Computed values

Calculations on the aqueous conversion of [Co(OH)4(H2O)2]⁻ (octahedral, singlet) to [Co(OH)4]⁻ (tetrahedral, quintet) (balanced by liquid water) with PBE0-D3(BJ)/SMD//B3LYP-D4 with no outer waters (remark: not checked against measurements) yield a standard Gibbs energy difference (products − reactants) at 25 °C of -90.4 kJ/mol.

Calculations on the aqueous conversion of [In(C5H5N)(H2O)5]³⁺ (octahedral, singlet, ligand bound by 1 ring N) to [In(C5H5N)(H2O)6]³⁺ (pentagonal bipyramidal, singlet, ligand bound by 1 ring N) (balanced by liquid water; ligand, in any protonation state: pyridine) with r2SCAN-D4/SMD//B3LYP-D4 with no outer waters (remark: not checked against measurements) yield a standard Gibbs energy difference (products − reactants) at 25 °C of 15.3 kJ/mol.

Calculations on the aqueous conversion of [MoO2(C3H3O4)2(H2O)] (distorted octahedral, singlet, ligand bound by 3 carboxyl O, protonated at carboxyl O ×2) to [MoO2(C3H3O4)(C3H4O4)(OH)] (octahedral, singlet, ligand bound by 3 carboxyl O, protonated at carboxyl O ×3) (balanced by liquid water; ligand, in any protonation state: malonate) with ωB97M-V/SMD//B3LYP-D4 with no outer waters (remark: not checked against measurements) yield a standard Gibbs energy difference (products − reactants) at 25 °C of -3.2 kJ/mol.

With ωB97M-V/SMD//B3LYP-D4 with no outer waters, we obtain for the aqueous conversion of [Zn(C3H5NO2S)(H2O)2] (distorted trigonal bipyramidal, singlet, ligand bound by 1 amine N, 1 carboxyl O and 1 thiol S) to [Zn(C3H5NO2S)(H2O)3] (trigonal bipyramidal, singlet, ligand bound by 1 amine N and 1 thiol S) (balanced by liquid water; ligand, in any protonation state: L-cysteinate) (remark: not checked against measurements) a standard Gibbs energy difference (products − reactants) at 25 °C of 11.3 kJ/mol.

With PBE0-D3(BJ)/SMD//B3LYP-D4 with no outer waters, we obtain for the aqueous conversion of [Pd(C2H7NO)(H2O)2]²⁺ (square planar, singlet, ligand bound by 1 alcohol OH and 1 amine N, protonated at coordinated alcohol O) to [Pd(C2H7NO)(H2O)3]²⁺ (square planar, singlet, ligand bound by 1 amine N, protonated at alcohol O) (balanced by liquid water; ligand, in any protonation state: ethanolamine) (remark: not checked against measurements) a standard Gibbs energy difference (products − reactants) at 25 °C of 6.2 kJ/mol.

Calculations on the aqueous conversion of [Co(NH3)2(OH)(H2O)3]⁺ (octahedral, quartet) to [Co(NH3)2(OH)(H2O)]⁺ (tetrahedral, quartet) (balanced by liquid water) with ωB97M-V/SMD//B3LYP-D4 with 12 explicit outer waters and a learned potential's vibrations (remark: not checked against measurements; unsure by about 10 kJ/mol) yield a standard Gibbs energy difference (products − reactants) at 25 °C of 23.0 kJ/mol.

With LC-ωPBE-D3(BJ)/SMD//B3LYP-D4 with no outer waters, we obtain for the aqueous conversion of [Ga(C3H7NO2)(OH)(H2O)4]²⁺ (octahedral, singlet, ligand bound by 1 carboxyl O, protonated at amine N) to [Ga(C3H7NO2)(OH)(H2O)3]²⁺ (octahedral, singlet, ligand bound by 2 carboxyl O, protonated at amine N) (balanced by liquid water; ligand, in any protonation state: β-alaninate) (remark: not checked against measurements) a standard Gibbs energy difference (products − reactants) at 25 °C of -0.1 kJ/mol.

Calculations on the aqueous conversion of [Cu(C4H13N3)(H2O)2]²⁺ (square pyramidal, doublet, ligand bound by 3 amine N) to [Cu(C4H13N3)(H2O)]²⁺ (square planar, doublet, ligand bound by 3 amine N) (balanced by liquid water; ligand, in any protonation state: diethylenetriamine) with r2SCAN-D4/SMD//B3LYP-D4 with no outer waters (remark: not checked against measurements) yield a standard Gibbs energy difference (products − reactants) at 25 °C of 11.0 kJ/mol.

With ωB97M-V/SMD//B3LYP-D4 with 12 explicit outer waters and a learned potential's vibrations, we obtain for the aqueous conversion of [Fe(CN)2(H2O)4]⁺ (octahedral, sextet, ligand bound by 2 C) to [Fe(CN)(HCN)(OH)(H2O)3]⁺ (octahedral, sextet, ligand bound by 1 C and 1 N, protonated at C) (balanced by liquid water; ligand, in any protonation state: cyanide) (remark: not checked against measurements; unsure by about 10 kJ/mol) a standard Gibbs energy difference (products − reactants) at 25 °C of 21.0 kJ/mol.

With r2SCAN-D4/SMD//B3LYP-D4 with no outer waters, we obtain for the aqueous conversion of [Sb(C4H4O6)(OH)(H2O)] (seesaw, singlet, ligand bound by 1 alcohol O and 1 carboxyl O, protonated at alcohol O and carboxyl O) to [Sb(C4H4O6)(OH)] (trigonal pyramidal, singlet, ligand bound by 1 alcohol O and 1 carboxyl O, protonated at alcohol O and carboxyl O) (balanced by liquid water; ligand, in any protonation state: L-tartrate) (remark: not checked against measurements) a standard Gibbs energy difference (products − reactants) at 25 °C of 1.7 kJ/mol.

With ωB97M-V/SMD//B3LYP-D4 with 12 explicit outer waters and a learned potential's vibrations, we obtain for the aqueous conversion of [Zr(C2H3O2)(OH)3(H2O)2] (octahedral, singlet, ligand bound by 1 carboxyl O) to [Zr(C2H3O2)(OH)3(H2O)2] (pentagonal bipyramidal, singlet, ligand bound by 2 carboxyl O) (ligand, in any protonation state: acetate) (remark: not checked against measurements; unsure by about 10 kJ/mol) a standard Gibbs energy difference (products − reactants) at 25 °C of 14.0 kJ/mol.

With LC-ωPBE-D3(BJ)/SMD//B3LYP-D4 with no outer waters, we obtain for the aqueous conversion of [NbO(C2H4NO2)(OH)2(H2O)] (distorted octahedral, singlet, ligand bound by 1 amine N and 1 carboxyl O) to [NbO(C2H5NO2)(OH)3(H2O)] (octahedral, singlet, ligand bound by 1 carboxyl O, protonated at amine N) (balanced by liquid water; ligand, in any protonation state: glycinate) (remark: not checked against measurements) a standard Gibbs energy difference (products − reactants) at 25 °C of 27.7 kJ/mol.